r2SCAN ΔSCF on r2SCAN+rVV10 geometries run on amorphous Al2O3 with 7.2 OH groups/nm², surface Al atom (bonded to 4 O, and to C of the adsorbate; 1.5 Å below the adsorbate-free surface's top heavy atom) beside reacted ZnEt2 (split into C2H5Zn (on O) and C2H5 (on Al)), adsorbed at a surface density of 0.45 × 10¹⁴ per cm² (remark: its lab check passed, but had no case like this; one small patch, and a learned potential made the glass; the surface is metastable, as it has a lower form; its calibration, in a metal, may not carry over; other products may be lower) finished: Al 2p3/2 core-electron binding energy (CEBE) from the adsorbate-free substrate's vacuum level on a scale anchored to one measured line = 78.88 eV